First-principles data

| Crystal | Space group | System | Functional | Remark | Energy of formation [eV] |
|---|---|---|---|---|---|
| Cs2NaScH6 | Fm-3m | neutral Na-on-Sc antisite, 40-atom cell, from the pure elements | DFT-PBEsol | - | 5.56 |
| InB<sub>4</sub>N<sub>4</sub>P | R3m, No. 160 | neutral N on the P site (N<sub>P</sub>), 40 atoms per supercell, pure elements as reference | DFT-HSE06 | doubtful: it includes the strain energy of another functional's geometry | -1.20 |
| La<sub>2</sub>Zn<sub>7</sub>Ga | P-4m2, No. 115 | neutral Zn vacancy defect (Vac<sub>Zn</sub>) (site 2 of 5), 30 atoms per supercell, pure elements as reference | r2SCAN+SOC | - | 1.17 |
| HfRhSn | P-62c, No. 190 | neutral Sn vacancy defect (Vac<sub>Sn</sub>), 36 atoms per supercell, pure elements as reference | LAK | doubtful: it includes the strain energy of another functional's geometry | 2.11 |
| Y<sub>2</sub>RhPt<sub>5</sub> | Pbam, No. 55 | neutral Pt vacancy defect (Vac<sub>Pt</sub>) (site 2 of 3), 32 atoms per supercell, pure elements as reference | BLYP | doubtful: it includes the strain energy of another functional's geometry | 1.02 |
| AgCu<sub>8</sub>In<sub>3</sub> | P3m1, No. 156 | neutral Cu vacancy defect (Vac<sub>Cu</sub>) (site 4 of 4), 36 atoms per supercell, pure elements as reference | DFT-HSE06 | doubtful: it includes the strain energy of another functional's geometry | 0.78 |
| Rb<sub>2</sub>SiAs<sub>2</sub> | Ibam, No. 72 | neutral Si self-interstitial (Si<sub>i</sub>), 30 atoms per supercell, pure elements as reference | DFT (LDA) | doubtful: it includes the strain energy of another functional's geometry | 1.52 |
| Sn2BiSb3Te8 | Cm | neutral Sb vacancy (site 2 of 3), 42-atom cell, from the pure elements | r2SCAN+rVV10 | doubtful | 1.06 |